Calculated properties

SrZrCu₁₀ (space group Pmmm), v_Cu× (site 4 of 5), 24-atom cell | HSE06 | density of states within about 0.4 eV of the Fermi energy: 0.412 states/eV per atom
Co₃Sn₇ (space group Im3̄m), v_Co×, 40-atom cell | PBEsol | density of states within about 0.4 eV of the Fermi energy: 0.507 states/eV per atom
Rh₆CuAl₅ (space group C2/m), Cu_Rh× (next to 6 Al and 2 Cu), 36-atom cell | LDA | density of states within about 0.4 eV of the Fermi energy: 0.234 states/eV per atom
TiNb₄C₄ (space group I4/m) | r²SCAN+D3(BJ)-ATM | density of states within about 0.4 eV of the Fermi energy: 0.402 states/eV per atom
D019 WIr₃, Rh_W, 1 in 6 | r²SCAN+SOC | density of states within about 0.4 eV of the Fermi energy: 0.696 states/eV per atom
Ta₃V₂N₅ (space group P6̄m2) | r²SCAN+SOC | density of states within about 0.4 eV of the Fermi energy: 0.089 states/eV per atom
Sc₃Te₂S₂ (space group P1̄), Br_S, 1 in 10 | PBEsol | density of states within about 0.4 eV of the Fermi energy: 0.360 states/eV per atom
MnPd₃Al₄ (space group P4/mmm), Re_Mn, 1 in 4 | r2SCAN | density of states within about 0.4 eV of the Fermi energy: 0.326 states/eV per atom | spin polarisation near the Fermi level: -9.46 % | net spin magnetic moment per cell: 9.751 μ_B | maximum local spin moment: 3.356 μ_B
MgHf₂Ga₉ (space group P4/mmm) | HSE06 | density of states within about 0.4 eV of the Fermi energy: 0.356 states/eV per atom
UNi₂Al₃ (space group Cmmm), v_Al× (site 2 of 2), 36-atom cell | BEEF-vdW | density of states within about 0.4 eV of the Fermi energy: 1.015 states/eV per atom | net spin magnetic moment per cell: 0.000 μ_B | maximum local spin moment: 2.024 μ_B
Sr₆N₂OF₃ (space group C2/m) | r²SCAN+D3(BJ)-ATM | density of states within about 0.4 eV of the Fermi energy: 0.256 states/eV per atom
NiAs-type titanium(II) sulfide, Ta_Ti, 1 in 18 | mBEEF | density of states within about 0.4 eV of the Fermi energy: 0.593 states/eV per atom
Li₂CdLa₃Pd₃ (space group Amm2) | PBEsol | density of states within about 0.4 eV of the Fermi energy: 0.668 states/eV per atom | energy of mixing ΔE_mix (reference states: LiLaPd and CdLaPd, both in space group P6̄2m): 2.469 meV/atom
Ti4Hf3C3N4 (space group I4mm) | M11-L | density of states within about 0.4 eV of the Fermi energy: 0.358 states/eV per atom
Au₈Ag₃Ga₂ (space group Cmmm), Ag_Au× (9-fold site), 26-atom cell | r²SCAN+SOC | density of states within about 0.4 eV of the Fermi energy: 0.288 states/eV per atom
CrB-type NbB (space group Cmcm), S substituting for B, 1 in 14 | PBEsol | density of states within about 0.4 eV of the Fermi energy: 0.318 states/eV per atom
Nb9SeS8 (space group R3m), far pair | HSE06 | density of states within about 0.4 eV of the Fermi energy: 0.517 states/eV per atom
TiMnRh2 (space group P4/mmm), neutral Mn-on-Rh antisite, 32-atom cell | r²SCAN+rVV10 | density of states within about 0.4 eV of the Fermi energy: 0.355 states/eV per atom | spin polarisation near the Fermi level: -9.17 % | net spin magnetic moment per cell: 42.33 μ_B | maximum local spin moment: 4.136 μ_B
Ga3Al3NAs5 (space group Pm), neutral Ga vacancy (site 3 of 3), 24-atom cell | r2SCAN | density of states within about 0.4 eV of the Fermi energy: 0.312 states/eV per atom
AlB2-type yttrium diboride, Sb_Y, 1 in 18 | r2SCAN | density of states within about 0.4 eV of the Fermi energy: 0.265 states/eV per atom
Ta₄B₃Sn (space group P6₃/mmc), v_Ta× (3-fold site), 48-atom cell | r²SCAN+SOC | density of states within about 0.4 eV of the Fermi energy: 0.237 states/eV per atom
Ca2PdPtIn (space group C2) | r²SCAN+SOC | density of states within about 0.4 eV of the Fermi energy: 0.371 states/eV per atom
Pt₇Ag₅ (space group Cm) | HSE06 | density of states within about 0.4 eV of the Fermi energy: 0.621 states/eV per atom
Nb14WFe (space group P4/mmm), neutral Nb vacancy (site 4 of 5), 32-atom cell | HISS | density of states within about 0.4 eV of the Fermi energy: 0.795 states/eV per atom | spin polarisation near the Fermi level: -1.05 % | maximum local spin moment: 3.157 μ_B